Computed values

Measurements on unstrained S (α, orthorhombic, Fddd) find a refractive index of 2.0377 (at 589 nm, orthorhombic). With G0W0+BSE, we obtain for rhombohedral S (biaxially strained by -2.25% in the (11-20) plane) a binding energy of the lowest direct exciton of 0.933 eV, a reflectance at 589 nm of 15.68 % and a refractive index at 589 nm of 2.311.

With DFT (r2SCAN), we obtain for rock-salt HfC (Fm-3m) (remark: without LO-TO splitting) a highest zone-center phonon of 420 cm-1.